Within DFT (PBEsol), Sn₂ZrBa₃O₉ [P4/mmm, #123] (same cell size and shape as Ba₃ZrTi₂O₉) is found to have an average nearest-neighbour interatomic distance of 2.184 Å and an average Sn-site bond length (6 nearest neighbors) of 2.020 Å.